First-principles data

PBEsol on rescaled r2SCAN geometries run on TiSi2 in Fddd, free-standing 1.07 nm thick (001) film, with a the shortest axis and c the longest, 5 atomic layers, with 5.1 Cl atoms/nm² adsorbed in an ordered layer on the top face, 300 K, current along [1-10] (remark: not checked against measurements; for the clean film: functionals differ widely on its moments) finished: ratio to the clean film's ballistic conductance (along the same crystal direction) = 0.906
r²SCAN run on tetragonal niobium monoarsenide in I4₁md, freestanding 0.68 nm thick membrane with (112) surface orientation, made, 6 atomic layers thick, different top and bottom surfaces, ordered adsorption of N (3.2 atoms/nm²) on the Nb-terminated top only, conduction along [11̄0] at 300 K (remark: not checked against measurements; magnetic here, unlike the bulk, perhaps spuriously; functionals differ widely on its moments; very sensitive to the Fermi level; for the clean film: gapped, so only thermal carriers conduct and the value is very unsure) finished: ratio to the clean film's ballistic conductance (along the same crystal direction) = 2.36